Computed values

CdZn4O2Te3 (No. 160)
functional: DFT-r2SCAN
volume: 22.4 Å³ per atom

CuAgHgGeS3Te (No. 1)
functional: HSE12s
volume: 23.7 Å³ per atom

La3AsPSe (No. 15)
functional: SevenNet-0 (machine-learned potential)
volume: 28.6 Å³ per atom

ZnSnSb2 (I-42d), +0.75% biaxial strain in the (110) plane
functional: SevenNet-0+D3(BJ) (machine-learned potential)
volume: 31.4 Å³ per atom

LaSe2 (lanthanum diselenide) (No. 14)
functional: DFT-PBEsol
volume: 25.0 Å³ per atom

Mg2GeSe4 (No. 227), at p = 1.5 GPa
functional: DFT-r2SCAN
volume: 22.5 Å³ per atom

MoV3C4 (Pmm2)
functional: DFT-r2SCAN
volume: 11.7 Å³ per atom

YTiAg4 (Cmmm)
functional: DFT-r2SCAN
volume: 19.2 Å³ per atom

AgRhPdZn (No. 216)
functional: OFR2
volume: 14.5 Å³ per atom

SrPdO3 (No. 12), +2% isotropic strain within the (010) plane
functional: DFT (LDA)
volume: 13.2 Å³ per atom

CdGa4P4Se (R3m), -0.5% uniaxial strain along [0001]
functional: r²SCAN+SOC
volume: 21.6 Å³ per atom

Ti3ZnAl3Si2 (No. 189)
functional: DFT (LDA)
volume: 14.4 Å³ per atom

Cs4Au2PSb (No. 38)
functional: optB88-vdW
volume: 39.4 Å³ per atom

CaB2HfO6 (No. 167), -1.2% isotropic strain within the (0001) plane
functional: DFT-r2SCAN
volume: 11.2 Å³ per atom

Zr2CP (R-3m)
functional: DFT (LDA)
volume: 15.0 Å³ per atom

KRbLaSbSe4 (No. 10)
functional: DFT-PBEsol
volume: 31.0 Å³ per atom